Calculations on CrB-type NbB (+1.6% biaxial strain in the (001) plane, other dimensions held) with DFT (LDA) yield a N(E) within ~0.2 eV of E_F of 0.257 states/eV per atom and a Fermi velocity averaged over the Fermi surface of 5.665 10⁵ m/s.

Calculations on Ir2Pt (I4/mmm, tetragonal) with WC yield a N(E) within ~0.2 eV of E_F of 1.224 states/eV per atom and a Fermi velocity averaged over the Fermi surface of 4.822 10⁵ m/s.